First-principles data

r2SCAN+rVV10 run on tetragonal ZrSiO4 (110) on hexagonal LiO (10-12) finished: work of separation = 1.70 J/m^2, shortest interatomic distance across the interface = 1.77 angstrom, potential step due to the interface dipole = 1.50 eV
r2SCAN+rVV10 run on cubic Ba3SnO (100) on orthorhombic Sb2Se3 (100), coincidence cell 3 (remark: this method failed a lab check: work of separation) finished: work of separation = 1.56 J/m^2
r2SCAN+rVV10 run on cubic Na (100) on tetragonal FePt (001), coincidence cell 3 finished: work of separation = 1.86 J/m^2, shortest interatomic distance across the interface = 2.83 angstrom, Φ(Na) − Φ(FePt) = -2.48 eV
r2SCAN+rVV10 run on hexagonal NbGe2 (0001) on cubic InAs (111)A (remark: this method failed a lab check: work of separation) finished: work of separation = 1.49 J/m^2
r2SCAN+rVV10 run on Fdd2 Ag2O3(010) on I41/a SrZnF4(001) finished: work of separation = 1.14 J/m^2, shortest interatomic distance across the interface = 2.05 angstrom, potential step due to the interface dipole = -0.0601 eV
r2SCAN+rVV10 run on hexagonal Nb2GaC (0001) on hexagonal AuSn (10-10) finished: work of separation = 3.18 J/m^2, shortest interatomic distance across the interface = 2.83 angstrom, Φ(Nb2GaC) − Φ(AuSn) = 0.331 eV
r2SCAN+rVV10 run on cubic InTe (111) on cubic Cu (111) finished: work of separation = 1.76 J/m^2, shortest interatomic distance across the interface = 2.65 angstrom, Φ(InTe) − Φ(Cu) = -0.854 eV
r2SCAN+rVV10 run on hexagonal WC (10-10) on cubic InAs (110) (remark: this method failed a lab check: work of separation) finished: work of separation = 1.64 J/m^2
r2SCAN+rVV10 run on P63/mmc PtSb(10-10) on I4/mcm CuAl2(101), fit 3 finished: work of separation = 1.80 J/m^2, shortest interatomic distance across the interface = 2.45 angstrom, Φ(PtSb) − Φ(CuAl2) = -0.0399 eV
r2SCAN+rVV10 run on Pm-3n Mo3Ge(100) on Pm-3m YMg(100) finished: work of separation = 2.94 J/m^2, shortest interatomic distance across the interface = 2.69 angstrom, Φ(Mo3Ge) − Φ(YMg) = 1.03 eV
r2SCAN+rVV10 run on cubic BAs (110) on cubic GaSb (110) finished: work of separation = 1.22 J/m^2, shortest interatomic distance across the interface = 2.17 angstrom, potential step due to the interface dipole = 0.838 eV
r2SCAN+rVV10 run on tetragonal TiAl3 (001) on cubic NbFeSb (100) (remark: this method failed a lab check: work of separation) finished: work of separation = 3.48 J/m^2
r2SCAN+rVV10 run on cubic VRh3 (111) on hexagonal Ru (0001) finished: work of separation = 5.88 J/m^2, shortest interatomic distance across the interface = 2.62 angstrom, Φ(VRh3) − Φ(Ru) = -0.0471 eV
r2SCAN+rVV10 run on tetragonal Nb5Si3 (110) on cubic DyH2 (110) finished: work of separation = 2.28 J/m^2, shortest interatomic distance across the interface = 1.95 angstrom, Φ(Nb5Si3) − Φ(DyH2) = 2.21 eV
r2SCAN+rVV10 run on cubic InP (110) on cubic LaAlO3 (110) finished: work of separation = 0.682 J/m^2, shortest interatomic distance across the interface = 1.69 angstrom, potential step due to the interface dipole = 0.934 eV
r2SCAN+rVV10 run on tetragonal CdZnTe2 (001) [zincblende (100)] on tetragonal TmOI (001) finished: work of separation = 0.195 J/m^2, shortest interatomic distance across the interface = 3.60 angstrom, potential step due to the interface dipole = 0.233 eV